Within r²SCAN, the (110) surface of Tm4Rh7Ge6 in Im-3m is found to have a surface energy of 1.81 J/m2. The (0001) surface of Cs2Sc6Se6S3 in P-31m was studied in r2SCAN+rVV10, where its surface energy equals 0.34 J/m2. a (110)-oriented orthorhombic LiMg₂InTe₄ surface in Pmn2₁ was studied in r2SCAN+rVV10, where its surface energy equals 0.39 J/m2. Within r2SCAN+rVV10, a (102̄)-oriented triclinic Li₃Al₅Te₈ surface in P1 (remark: perhaps lowered by a distortion) is found to have a surface energy of 0.47 J/m2. Within r²SCAN, the (010) surface of fergusonite LaNbO4 in C2/c is found to have a surface energy of 0.70 J/m2. Within r²SCAN, a (331)-oriented cubic Ba₂CuNbO₆ surface in Fm3̄m (remark: may be polar) is found to have a surface energy of 1.15 J/m2. Within r²SCAN, a (100)-oriented monoclinic In₂GeS₄ surface in C2/m is found to have a surface energy of 0.07 J/m2. Within r²SCAN, a (202̄1)-oriented hexagonal V₂W₄B₂C₅ surface in P6̄m2 is found to have a surface energy of 3.31 J/m2. a (102)-oriented tetragonal Zn₄PSeSBr surface in I4̄ was studied in r²SCAN, where its surface energy equals 0.49 J/m2. Within r2SCAN+rVV10, a (110)-oriented cubic Ge(SeO₃)₂ surface in Pa3̄ is found to have a surface energy of 1.04 J/m2. Within r²SCAN, the (114) surface of UCo2B2 in I4/mmm is found to have a surface energy of 2.31 J/m2. The (331) surface of AgCu3I4 in P-43m was studied in r²SCAN, where its surface energy equals 0.13 J/m2. Within PBEsol, the (103) surface of Zr5Ag2H8 in I4/mmm is found to have a surface energy of 1.65 J/m2. Within PBEsol, the (311) surface of Cr2Al3SiC in Fd-3m (remark: perhaps lowered by a distortion) is found to have a surface energy of 0.85 J/m2. Within r²SCAN, a (111)-oriented triclinic La₂Tm₃Ru₂ surface in P1̄ is found to have a surface energy of 0.91 J/m2. Within r²SCAN, a (111)-oriented orthorhombic ScIr₃Ga₂ surface in Cmmm is found to have a surface energy of 1.83 J/m2. a (011̄3)-oriented trigonal Al₅Cr₂V₅O₁₈ surface in P3̄ was studied in r²SCAN (remark: may be polar), where its surface energy equals 1.71 J/m2. a (010)-oriented monoclinic Sc₅Se₆S₂ surface in P2₁ was studied in r²SCAN, where its surface energy equals 0.30 J/m2. a (011̄5)-oriented rhombohedral TiSi₃C₄ surface in R3m was studied in r²SCAN (remark: may be polar), where its surface energy equals 2.71 J/m2. The (01-12) surface of Zn2Sc3In5Sn2O18 in P3 was studied in r²SCAN, where its surface energy equals 1.35 J/m2. a (332)-oriented CuAl2-type diiron boride surface was studied in r²SCAN, where its surface energy equals 2.83 J/m2. The (010) surface of CaAlSiN3 in Cc was studied in r²SCAN, where its surface energy equals 1.78 J/m2. a (001)-oriented monoclinic TaAgAl surface in P2/m was studied in r²SCAN, where its surface energy equals 0.97 J/m2. a (021)-oriented orthorhombic LiTb₄Ni surface in Cmc2₁ was studied in r²SCAN, where its surface energy equals 0.93 J/m2. Within r2SCAN+rVV10, the (0001) surface of Nb16Sn5C12 in P-6m2 is found to have a surface energy of 0.57 J/m2. Within r²SCAN, a (100)-oriented cubic HfNi₃ surface in Pm3̄m (no spin) is found to have a surface energy of 2.43 J/m2. Within r²SCAN, a (101)-oriented tetragonal Hf₂RuPdAs₂ surface in I4̄2d (remark: may be polar) is found to have a surface energy of 1.79 J/m2. a (103)-oriented tetragonal Sr₄GeTe₂ surface in I4̄2d was studied in r2SCAN+rVV10 (remark: may be polar), where its surface energy equals 0.66 J/m2. Within r²SCAN, the (12-32) surface of Ag4TiGe3Te8 in R-3m is found to have a surface energy of 0.26 J/m2. Within r²SCAN, a (101)-oriented orthorhombic NiTlBi₂ surface in Pnma (no spin) is found to have a surface energy of 0.18 J/m2. a (112̄0)-oriented hexagonal CeThO₄ surface in P6₃mc was studied in r2SCAN+rVV10, where its surface energy equals 1.18 J/m2. Within r²SCAN, the (20-21) surface of Ag3CdAl2 in P-6m2 is found to have a surface energy of 0.82 J/m2.